First-principles data

ordered CdBe2Se2.5S0.5 [P1, No. 1] was studied in MS2 (remark: doubtful: it includes the strain energy of another functional's geometry), where its E_mix (ref. CdBe2S3 and CdBe2Se3, both Cc) equals 4.072 meV atom⁻¹.
CdBe2SeS2 [Cc, No. 9] was studied in MS2 (remark: doubtful: it includes the strain energy of another functional's geometry), where its E_mix (ref. CdBe2S3 and CdBe2Se3, both Cc) equals 17.18 meV atom⁻¹.